Computed values

SCAN run on V₂W₂BC₃ [Cm] (remark: doubtful: it includes the strain energy of another functional's geometry) finished: formation energy = 0.10 eV atom⁻¹
GGA-PBEsol run on Au3In4Sn2 [P3m1], Sb substituting for Sn (site 1 of 2), 1 in 8 finished: near-Fermi-level density of states (DOS, window half-width ≈ 0.4 eV) = 0.353 states/eV per atom
HSE run on Mg₂Sc₂MnS₆, (110)-oriented film, about 10 Å thick, orientation given in the ordered crystal's axes, with tellurium in place of the outermost sulfur finished: E_vac − E_CBM = 3.96 eV
EAM (force field) run on Co4Pd5Ni4 [I4/m] finished: Hill-averaged shear modulus GH = 49.92 GPa, E_Hill = 136.1 GPa, C11 = 209.3 GPa, C12 = 135.5 GPa, C13 = 152.7 GPa, C33 = 197.6 GPa
MACE-MPA-0 (machine-learned potential) run on Pt4Cu [I4/m] finished: volume per atom = 15.0 Å³/atom
GGA-PBEsol run on MgZrRhZn [F4̄3m], (110) facet, thickness t = 9.1 Å finished: surface energy γ = 1.56 J/m²
GGA-PBEsol run on NaLiB12C2 [Pm] finished: electron band mass = 0.33 m₀
r²SCAN run on SrVZnF₆ [P312], neutral vanadium interstitial, 27-site supercell finished: M_tot per cell = 12 μ_B, maximum local spin moment = 2.409 μ_B
DFT-LDA run on SnGeSeTe [Cc], (010) facet, thickness t = 8.4 Å finished: IP = 4.84 eV
HSE run on Cs2CaZn2Se4 [C2/m] finished: volume per atom = 30.3 Å³/atom
HSE run on Cd2Zn4S3Te3 [P3m1], Ag substituting for Cd (next to 3 S and 1 Te), 1 in 8 (remark: doubtful) finished: calculated largest Eg near the Fermi energy = 1.059 eV, M_tot per cell = 0.000 μ_B, maximum local spin moment = 0.000 μ_B
r2SCAN+rVV10 run on SnPtO₄ [I4₁md], (110) facet, thickness t = 6.9 Å finished: E_vac − E_CBM = 6.49 eV
HSE run on ScZr₃O [Pm3̄m], Bi on the Sc site (Bi_Sc), site fraction 1/8 finished: near-Fermi-level density of states (DOS, window half-width ≈ 0.4 eV) = 0.654 states/eV per atom
r²SCAN run on HfZr₃O₈ [Cm], neutral Zr vacancy (V_Zr) (site 1 of 3), 36-site supercell (remark: doubtful) finished: M_tot per cell = 4 μ_B, maximum local spin moment = 0.872 μ_B
BLYP run on Y₃NiZn₂Al₃ [P6̄2m], (101̄0) facet, thickness t = 18.0 Å (remark: doubtful: it includes the strain energy of another functional's geometry) finished: surface energy γ = 1.14 J/m²
SOGGA11 run on Mg3Ga13 [Amm2], Al substituting for Ga (site 3 of 7), 1 in 26 finished: near-Fermi-level density of states (DOS, window half-width ≈ 0.4 eV) = 0.364 states/eV per atom